First-principles data

formula  system  theory  r_C–H (bond cleaved in the reaction) [Å]  C–H Mayer BO (bond cleaved in the reaction)  r(N–H) for the bond made in the reaction [Å]  Mayer bond order (MBO) of the N–H bond created during the reaction
reactant complex of the gas-phase abstraction Ru(CH2CHCHCH2)(PhEt) + NH2 → Ru(cyclo[C(CHCH3)CHCHCHCHCH])(CH2CHCHCH2) + NH3  doublet; PhEt: ethylbenzene  ωB97X-D3(BJ)  1.10  0.94  2.71  0.00